Computed values

Calculations on a sheet of InSe (-1.2% uniaxial strain in its plane, at right angles to a shortest lattice vector) with GGA-PBEsol yield an EA of 4.47 eV.
With HSE06+D3(BJ), we obtain for a sheet of SnGeS4 an EA of 5.24 eV.
With GGA-PBE, we obtain for a sheet of GeSb2Se2Te2 (+1.2% biaxial strain in its plane) (remark: doubtful) an EA of 4.17 eV.
With GGA-PBEsol, we obtain for an ultrathin sheet of Sb2 Se1 Te2 an EA of 4.37 eV.